DFT results

r2SCAN with spin–orbit coupling run on Y2ScAlS6 (R3) finished: band gap Eg including spin-orbit coupling (r2SCAN) = 2.26 eV